- film of Pnma dinickel silicide (101) on P63/mmc strontium(0001): r²SCAN+rVV10 work of separation 2.29 J/m², shortest distance across 2.69 Å, contact potential 2.19 eV
- film of P3121 tellurium(10-10) on Cmcm barium zinc oxysulfide (110): r²SCAN+rVV10 work of separation 0.570 J/m², shortest distance across 2.20 Å, interface dipole 0.0470 eV
- film of I4/mcm pentamolybdenum trisilicide (100) on I4/mmm VNi3(001): r²SCAN+rVV10 work of separation 5.21 J/m², shortest distance across 2.33 Å, contact potential -0.517 eV
- film of Pm-3m scandium trialuminide (110) on Cmcm aluminum titanate (010): r²SCAN+rVV10 (remark: this method failed a lab check: work of separation) work of separation 1.36 J/m²
- P63/mmc C(0001) on P42/mnm GeO2(110), fit 3: r²SCAN+rVV10 (remark: this method failed a lab check: work of separation) work of separation 0.374 J/m²
- film of P21/c strontium metaniobate (011) on P4mm barium titanate (100): r²SCAN+rVV10 work of separation 1.39 J/m², shortest distance across 1.89 Å, interface dipole -1.58 eV
- film of Fm-3m rubidium fluoride (100) on Fd-3m silicon(110), lattice match 4: r²SCAN+rVV10 work of separation 0.431 J/m², shortest distance across 1.72 Å, interface dipole -2.68 eV
- film of R-3m RbTmO2(10-11) on Cmc21 bismuth metasilicate (110): r²SCAN+rVV10 work of separation 1.02 J/m², shortest distance across 2.10 Å, interface dipole -1.69 eV